Computed values

Crystal & Space group & Case & Method & Remark & Result \\
\hline
HfO$_2$(-111) (monoclinic, hydroxylated, 2.3 terminal OH nm⁻² + 2.3 bridging OH nm⁻²) & - & surface Hf atom (bonded to 7 O; 1.5 Å below the adsorbate-free surface's top heavy atom) beside the adsorbed product of the step O-H* + SiMe3(NMe2) → O-SiMe3* + HNMe2, surface concentration Γ = 0.76 nm⁻² & HSE06 ΔSCF on r²SCAN+rVV10 geometries & its lab check passed, but had no case like this; its calibration, in a metal, may not carry over; the product may have lower forms; less sure for a transition metal in a compound & core-level Hf 4f7/2 binding energy (from the vacuum level of the adsorbate-free surface, calibrated to one measured line) 21.65 eV \\
bare Ru(0001) vs. methylated amorphous SiO$_2$ standing in for SiOCH, σ(Si-CH$_3$) = 2.8 nm⁻², σ(OH) = 1.4 nm⁻² & - & initial uptake of (2,4-dimethylpentadienyl)(ethylcyclopentadienyl)ruthenium after the inhibitor bis(dimethylamino)dimethylsilane (100 Pa; a layer with a one-molecule gap in each cell wherever it stays, which leaves SiOCH with none), under 10 Pa of precursor & transition-state theory on rev-vdW-DF2//r²SCAN+rVV10 (no better than guessing on published processes) & this method missed its lab check on sticking probabilities; first steps on ideal surfaces, not a film's selectivity; one patch of a glass that a learned potential made; the limits are for a further step that takes 1 s or no time; the slab may have a lower form; this approach missed its lab check on selectivity; uptake on Ru(0001) may be too high; uptake on SiOCH may be too low & lower limit of log10 of the uptake rate on Ru(0001) over that on SiOCH (150 °C) 11.8; upper limit of log10 of the uptake rate on Ru(0001) over that on SiOCH (150 °C) 13.3 \\
one Al atom on a free-standing trigonal-prismatic (1H) WSe$_2$ monolayer missing one Se atom from its upper face & - & - & r²SCAN+rVV10 & not checked against measurements; assumes that the spin changes freely & barrier to pass through the sheet from where it lands (from above) 3.26 eV; barrier to pass through the sheet from where it lands (from below) 2.08 eV \\
fluorinated monoclinic ZrO2(-111), with 18.0 F per nm² & - & ligand transfer F* + Hacac → acac* + HF, which hands acac to a top Zr atom (originally bonded to 5 F and 3 O), 1.33 nm² cell & transition-state theory on r²SCAN+rVV10 & this method missed its lab check on barriers; the barrier may be largely the molecule's release from another site; the products lie above the transition state; the starting site has a lower form; the surface is metastable, as it has a lower form & log10 of the rate of crossing the barrier in s⁻¹ (from the gas at 1 Torr, per free site, 250 °C) 0.8; log10 of the rate of crossing the barrier in s⁻¹ (from the gas at 1 Torr, per free site, 350 °C) 0.5; log10 of the rate constant of crossing the barrier in s⁻¹ (from the adsorbed state, 150 °C) 0.4; log10 of the rate constant of crossing the barrier in s⁻¹ (from the adsorbed state, 250 °C) 2.7; log10 of the rate constant of crossing the barrier in s⁻¹ (from the adsorbed state, 350 °C) 4.2 \\
Ru2Al3 & I4/mmm & off-center Cl on Ru's site & RPBE + defect scattering theory & not checked against measurements & residual resistivity in the dilute limit (averaged over directions) 59.8 μΩ cm per at.% \\
polar orthorhombic (Pca21) Hf0.5Zr0.5O2 with Ge on 6.25% of the cation sites and uncompensated vacancies on 1.56% of the O sites & - & stress-free, one quasi-random Hf15Zr15Ge2O63 cell, uniform polarization reversal through the tetragonal structure & r²SCAN+rVV10 & not checked against measurements; the tetragonal structure is distorted & switching barrier 37.0 meV per formula unit; energy of the reversed state relative to the start, with the dopants left in place 23.1 meV per formula unit; spontaneous polarization (half the charge switched along c) 43.8 μC/cm² \\
WSi2 & I4/mmm & C11b structure, in compression along [001], other stresses relaxed & DFT-r2SCAN & past the first instability in r2SCAN & lowest phonon frequency (over a small supercell's wavevectors without the translations, negative if imaginary, at 18% compressive strain) -3.32 THz; lowest phonon frequency (over a small supercell's wavevectors without the translations, negative if imaginary, at 20% compressive strain) -5.41 THz; lowest phonon frequency (over a small supercell's wavevectors without the translations, negative if imaginary, at 30% compressive strain) -14.29 THz \\
CaGaN & P4/nmm & r2SCAN structure & HSE06 + Boltzmann transport with a constant mean free path & the same calculation in r2SCAN missed its lab check; so anisotropic that a polycrystal's value can lie far from the mean & apparent carrier density from the size of the mean Hall coefficient at 295 K 1.02 ×10²² cm⁻³; Hall mobility at 295 K per nm of mean free path 2.43 cm²/(V s) \\
amorphous SiO2 with 4.1 Si-CH3 per nm² & - & F atom (in CHF2; bonded to C; one of 2 alike) of reacted CF2 (turned into CHF2 (with H from the slab, on C)), coverage 0.69 per nm² & PBEsol ΔSCF on r²SCAN+rVV10 geometries & not checked against measurements; one small patch, and a learned potential made the glass; other products may be lower & core-level F 1s binding-energy shift (relative to F bonded to C in gaseous CF2) -3.67 eV \\
aqueous conversion of [CaCl(OH)(H2O)5] (distorted pentagonal bipyramidal, singlet) to [CaCl(OH)(H2O)4] (octahedral, singlet) & - & atom balance closed with H2O(liq) & PBE0-D3(BJ)/SMD//B3LYP-D4 with no outer waters & not checked against measurements & standard Gibbs energy change at 25 °C -6.6 kJ/mol \\
polar Pca2₁ phase of HfO$_2$ doped with N on 6.25% of anion sites and compensated by vacancies on 3.12% of O sites & - & σ = 0, Hf$_{32}$O$_{58}$N$_4$ cell, lowest unconstrained +P → −P path found for 32 f.u. & DFT-PBEsol & not checked against measurements & switching barrier 29.1 meV per formula unit \\
polar orthorhombic (Pca21) HfO$_2$ with Ba on 3.12% of the cation sites and compensating vacancies on 1.56% of the O sites & - & (111)-oriented film at +2% biaxial strain, single Hf$_{31}$BaO$_{63}$ special quasirandom structure & r²SCAN+rVV10 & - & mean Bader charge of Ba 1.53 e; mean Bader charge of Hf 2.73 e; mean Bader charge of O -1.37 e \\
clean Si(001)-2×1 & - & reaction BH3(g) → BH2* + H* (dissociative adsorption) at neighbouring atoms of two dimers in one row (bare Si and bare Si), 2.36 nm² cell & rev-vdW-DF2//r²SCAN+rVV10 & not checked against measurements; the path was followed in a higher electronic state & reaction energy (from the separated reactants to the product) -1.68 eV \\
wurtzite gallium nitride & - & Sc-for-Ga substitution adjacent to a Ga vacancy, total magnetization (μB): 2 for q = -1, 1 for q = -2 & DFT-r2SCAN & such values missed their lab check & relaxation energy (charge -1, from the geometry of charge -2) 0.39 eV; Huang Rhys factor (charge -1, from the geometry of charge -2) 9.0; effective phonon energy (charge -1, along the -1/-2 configuration coordinate) 33 meV; relaxation energy (charge -2, from the geometry of charge -1) 0.38 eV; Huang Rhys factor (charge -2, from the geometry of charge -1) 8.3; effective phonon energy (charge -2, along the -1/-2 configuration coordinate) 35 meV \\
bare Ge(001)-2×1 surface & - & reaction SiH4(g) → SiH3* + H* (dissociative adsorption; SiH3 goes to the Sn atom and H to the Ge atom) at the two atoms of one dimer (bare Ge and bare Sn), in-plane supercell area 2.56 nm² & rev-vdW-DF2//r²SCAN+rVV10 & not checked against measurements & adsorption energy before reaction (negative if bound) -0.26 eV; reaction energy (from the separated reactants to the product, at the best site found) -0.84 eV \\
amorphous In-Ga-Zn oxide (In:Ga:Zn = 1:3:6) & - & H atom (neighbours Ga at 1.73 Å (which has 3 O), Zn at 1.85 Å (3 O), Zn at 2.15 Å (3 O); nearest O at 2.68 and 2.75 Å) at an O vacancy holding two H (charge +2; as one H on metal and a hydroxyl; the missing O was bonded to 1 In, 1 Ga and 2 Zn; nearest metals Ga at 1.9 Å, Zn at 2.0 Å, Zn at 2.2 Å, In at 3.1 Å and Ga at 3.5 Å) & LAK on r²SCAN geometries & such values missed their lab check, which had only other elements; a learned potential made the glass; the sign means little, as η is near 1 & quadrupole coupling C_Q of ²H 0.039 MHz; field-gradient asymmetry η 0.85 \\